Calculated properties

InP (F-43m), Si on In's site at the P core of the 90° Shockley partial, Burgers vector 1/6⟨112⟩, line along ⟨110⟩, glide plane (111), core structure: glide set, with the double-period reconstruction, one defect per 16.7 Å of line | HSE06 on r²SCAN geometries (remark: not checked against measurements; includes the potential of a charged line, which depends on the cell) | charge transition level ε(+1/-1) at the dislocation core, relative to the bulk VBM 1.02 eV
bare Mo(110) versus amorphous Si3N4 with 4.3 NH2 and 4.3 NH per nm², initial uptake of Mo(CO)6 after the inhibitor butanoic acid (100 Pa; a full layer wherever it stays), precursor at 10 Pa | transition-state theory on rev-vdW-DF2//r²SCAN+rVV10 (no better than guessing on published processes) (remark: this method missed its lab check on sticking probabilities; first steps on ideal surfaces, not a film's selectivity; one patch of a glass that a learned potential made; the slab has a lower form; this approach missed its lab check on selectivity; uptake on Mo(110) is rough) | log10 of the uptake rate ratio of Mo(110) to Si$_3$N$_4$ at 150 °C -8.1 | log10 of the uptake rate ratio of Mo(110) to Si$_3$N$_4$ at 250 °C -7.2
3C-silicon carbide, Ni dopant on a Si site, total magnetization (μB): 2 for q = 0, 3 for q = -1 | DD-r²SCAN (remark: such values missed their lab check) | vertical emission energy for radiative electron capture at charge state 0 1.27 eV | vertical defect-to-conduction-band transition energy, initial charge -1 1.81 eV | vertical PL energy, valence band hole captured by the defect at q = -1 0.79 eV | vertical optical ionization energy, hole to the valence band, initial charge state 0 1.33 eV
process AsOBr$_3$(g) + e⁻ → AsOBr$_2$⁺(g, rearranged) + Br(g) + 2e⁻ | CCSD(T)//ωB97X-D3(BJ) (remark: not checked against measurements) | thermodynamic energy threshold E$_{thr}$ at 0 K 11.25 eV